[RPBE at r2SCAN's lattice] Si (elemental silicon), B_Si, Td configuration in charge state -1: mean B–Si distance over 4 neighbors of the defect B atom in a 64-site cell with one k-point = 2.089 angstrom
[DFT-r2SCAN] zinc-blende SiGe (F-43m), B on Ge's site, an ordered alloy, charge -1, Td symmetry: mean B–Si distance over 4 neighbors of the defect B atom in a 64-site cell with one k-point = 2.101 angstrom, total spin moment m_spin = 0 μB